DFT results

* 4H-silicon carbide [P63mc], B–Cl complex (BSi–ClC), 4H polytype, charge +1, spin 1/2, on the hexagonal site of C and the quasi-cubic site of Si, about C1 symmetry, nucleus: Cl with 3 Si at 2.20 to 2.48 Å and 1 B at 2.36 Å, part of the defect, 2.48 Å from the atom with the most spin: DD-PBE0 on HSE06 geometries (remark: the isotropic part lacks core polarization) ³⁵Cl isotropic HFCC 62.4 MHz, axial part b of the chlorine-35 hyperfine interaction (where A∥ = a + 2b) 1.68 MHz
* monoclinic zirconia, Cl–N complex (ClO–NO), charge +3, spin 1/2, on the O site with 3 Zr at a mean 2.09 Å and the O site with 3 Zr at a mean 2.09 Å, about C1 symmetry, nucleus: Cl with 4 Zr at 2.45 to 2.97 Å and 3 O at 2.62 to 2.80 Å, part of the defect, 2.99 Å from the atom with the most spin: DD-PBE0 on HSE06 geometries (remark: the isotropic part lacks core polarization) ³⁵Cl isotropic HFCC 4.08 MHz, axial part b of the chlorine-35 hyperfine interaction (where A∥ = a + 2b) 1.28 MHz